Compound; Space group; System; Method; Result
alpha-iron disilicide; -; copper on the iron site, 1 of 8 replaced; r2SCAN meta-GGA; "lattice constant a 2.714 Å; lattice constant c 5.093 Å; mean distance from the doped site to its 8 nearest neighbours 2.416 Å; change in volume per atom 2.241 %"
Ba2Ti5O9; P4/mmm; neutral Ba vacancy, 32-atom cell, from the pure elements; r2SCAN meta-GGA; formation energy 4.69 eV
Cu2HfP2; No. 164; tantalum on the hafnium site, 1 of 6 replaced; r2SCAN meta-GGA; density of states within about 0.4 eV of the Fermi level 0.206 states/eV per atom
GaTiZnZr; No. 22; -; vdW-DF3-opt2; density of states within about 0.4 eV of the Fermi level 0.762 states/eV per atom
Ge6Ni6Ti; No. 191; (10-11) facet, thickness t = 3.8 Å; DFT (PBEsol); surface energy 1.54 J/m2
RbNaCuP; P21/m; neutral Cu-on-Na antisite, 32-atom cell, from the pure elements; DFT (PBEsol); formation energy 0.99 eV
TiNiSi-type AlPdY; -; (001) facet, thickness t = 11.5 Å; HSE03; calculated band gap 0.00 eV
Ag3La5; No. 123; strontium on the lanthanum site (next to 8 Ag and 6 La), 1 of 20 replaced; HSE06 hybrid DFT; density of states within about 0.4 eV of the Fermi level 0.951 states/eV per atom